First-principles data

rev-vdW-DF2//r2SCAN+rVV10 predicts that tetrakis(dimethylamido)zirconium adsorbed on a full inhibitor layer of bis(dimethylamino)dimethylsilane (bound by SiMe2(NMe2)2 → SiC4H12N* + C2H6N*; 1.3 per nm²), less one molecule per cell, on clean W(110) surface (1.48 nm² cell) (remark: not checked against measurements; its electronic state is in doubt) has a molecular adsorption energy (negative if bound) of -2.06 eV.

HSE06-D3(BJ)//r2SCAN+rVV10 predicts that MoCl5 adsorbed on a full inhibitor layer of acetic acid (bound by AcOH + OH* → C2H3O2* + H2O; 3.9 per nm²), less one molecule per cell, on amorphous Ta2O5 with 4.7 OH/nm² (1.27 nm² cell) (remark: not checked against measurements; one patch of a glass that a learned potential made; the slab has a lower form) has a molecular adsorption energy (negative if bound) of -1.81 eV.

rev-vdW-DF2//r2SCAN+rVV10 predicts that bis(tert-butylimido)bis(dimethylamido)molybdenum adsorbed on a full inhibitor layer of 3-hexyne (bound by hexyne → C6H9* + ½ H2; 2.8 per nm²), less one molecule per cell, on bare (100) face of TiN (1.78 nm² cell) (remark: not checked against measurements) has a molecular adsorption energy (negative if bound) of -0.90 eV.

optB88-vdW//r2SCAN+rVV10 predicts that benzotriazole adsorbed on amorphous Al2O3 with 7.2 OH per nm² (1.11 nm² cell) (remark: not checked against measurements; includes a surface proton's move; one patch of a glass that a learned potential made; the slab has a lower form) has a molecular adsorption energy (negative if bound) of -1.54 eV.

optB88-vdW//r2SCAN+rVV10 predicts that ethanol adsorbed on native oxide of molybdenum, modeled as amorphous MoO3 with 4.1 OH per nm² (1.46 nm² cell) (remark: not checked against measurements; one patch of a glass that a learned potential made) has a molecular adsorption energy (negative if bound) of -1.20 eV.

optB88-vdW//r2SCAN+rVV10 predicts that H2 adsorbed on a full inhibitor layer of pivalic acid (bound by tBuCOOH + OH* → C5H9O2* + H2O; 0.7 per nm²) on methylated a-SiO2 (SiOCH model) with 2.8 Si-CH3 and 1.4 OH per nm² (1.45 nm² cell) (remark: r2SCAN+rVV10 missed its lab check on layers' densities and losses; one patch of a glass that a learned potential made; the slab may have a lower form) has a molecular adsorption energy (negative if bound) of -0.15 eV.

r2SCAN+rVV10 gives tetrakis(dimethylamido)hafnium adsorbed on a full inhibitor layer of 2,2,6,6-tetramethyl-3,5-heptanedione (enol) (bound by Hthd → C11H19O2* + ½ H2; 1.9 per nm²), less one molecule per cell, on clean Ru(0001) surface (1.57 nm² cell) (remark: not checked against measurements) a molecular adsorption energy (negative if bound) of -1.18 eV.

optB88-vdW//r2SCAN+rVV10 gives MoOF4 adsorbed on amorphous Si3N4, surface groups: 4.3 NH2/nm² + 4.3 NH/nm² (1.16 nm² cell) (remark: not checked against measurements; an electron probably moves on adsorption; one patch of a glass that a learned potential made; the slab has a lower form) a molecular adsorption energy (negative if bound) of -1.53 eV.

rev-vdW-DF2//r2SCAN+rVV10 gives butanethiol adsorbed on clean Pt(111) surface (1.07 nm² cell) (remark: this method missed its lab check on desorption; its electronic state is in doubt) a molecular adsorption energy (negative if bound) of -1.67 eV.

rev-vdW-DF2//r2SCAN+rVV10 predicts that pivalic acid adsorbed on clean Mo(110) surface (1.12 nm² cell) (remark: this method missed its lab check on desorption) has a molecular adsorption energy (negative if bound) of -1.87 eV.

optB88-vdW//r2SCAN+rVV10 gives acetylacetone (enol) adsorbed on amorphous WO3 with 4.1 OH per nm² (a model of tungsten's native oxide) (1.46 nm² cell) (remark: not checked against measurements; one patch of a glass that a learned potential made) a molecular adsorption energy (negative if bound) of -1.18 eV.

ωB97M-V//r2SCAN+rVV10 gives FC6H4NH2 adsorbed on amorphous HfO2 with 6.7 OH/nm² (1.19 nm² cell) (remark: not checked against measurements; one patch of a glass that a learned potential made) a molecular adsorption energy (negative if bound) of -1.51 eV.

rev-vdW-DF2//r2SCAN+rVV10 gives pyridine adsorbed on Cu2O(100) with 5.6 bridging OH per nm² (a model of copper's native oxide) (1.43 nm² cell) (remark: not checked against measurements) a molecular adsorption energy (negative if bound) of -0.65 eV.

optB88-vdW//r2SCAN+rVV10 predicts that MoO2Cl2 adsorbed on a full inhibitor layer of 3-hexyne (bound by hexyne + H* → C6H11*; 2.7 per nm²) on amorphous TiO2 with 4.1 OH/nm² (1.46 nm² cell) (remark: not checked against measurements; one patch of a glass that a learned potential made) has a molecular adsorption energy (negative if bound) of -0.69 eV.

r2SCAN+rVV10 gives MoO2Cl2 adsorbed on a full inhibitor layer of aniline (bound by aniline → C6H6N* + ½ H2; 2.0 per nm²) on clean Co(0001) surface (1.47 nm² cell) (remark: not checked against measurements; the inhibitors move aside, over an unknown barrier) a molecular adsorption energy (negative if bound) of -1.93 eV.

r2SCAN+rVV10 predicts that PH3 adsorbed on amorphous Si2N2O with 1.7 NH2, 3.4 OH and 3.4 NH per nm² (1.18 nm² cell) (remark: not checked against measurements; one patch of a glass that a learned potential made; the slab has a lower form) has a molecular adsorption energy (negative if bound) of -0.34 eV.